Simulation summary

NiCoCaGe$_{2}$ [I$\bar{4}$m2], (001)-plane biaxial strain: -1% by PBEsol+SOC -> calculated E$_{g}$ 0.00 eV
Sn$_{2}$VSe$_{6}$ [C2/m] by HSE06+D3(BJ) -> calculated E$_{g}$ 0.00 eV
AlPt$_{2}$Mg [P4/mmm], +0.5% strain applied along the [001] axis by HSE06 -> calculated E$_{g}$ 0.00 eV
WHfN$_{2}$ [P$\bar{6}$] by HSE06 -> calculated E$_{g}$ 0.00 eV
TiWPb$_{2}$O$_{6}$ [C2/m] by HSE06 -> calculated E$_{g}$ 0.00 eV
Pb3SnS4 [Cmmm] by AM05 -> calculated E$_{g}$ 0.00 eV
TlKO [C2/m], +1.6% strain along [100], no Poisson relaxation by HSE12s -> calculated E$_{g}$ 1.82 eV
MgEu$_{2}$H$_{6}$ [P$\bar{3}$m1] by HSEsol -> calculated E$_{g}$ 1.31 eV
NaBBr4 [Cmcm] by HSE06@PBE -> calculated E$_{g}$ 5.43 eV
TlAuPd$_{2}$ [Fm$\bar{3}$m] by SCAN -> calculated E$_{g}$ 0.00 eV
C$_{6}$H$_{9}$FO$_{4}$ [P2$_{1}$2$_{1}$2$_{1}$], pressurized to 2 GPa by AK13 -> calculated E$_{g}$ 4.80 eV
Y8AsP3Sb4 [I4/mmm] by PBEsol -> calculated E$_{g}$ 0.00 eV
WTa$_{5}$ [P$\bar{3}$m1] by PBEsol -> calculated E$_{g}$ 0.00 eV
HfSrP$_{2}$O$_{8}$ [P$\bar{3}$] by AM05 -> calculated E$_{g}$ 4.33 eV
ordered VSi$_{0.5}$Ge$_{0.5}$ [Pmc2$_{1}$] by PBEsol -> calculated E$_{g}$ 0.00 eV
ordered HgS$_{0.2}$Te$_{0.8}$ [Imm2], (010)-plane biaxial strain: +2% by GAM -> calculated E$_{g}$ 0.00 eV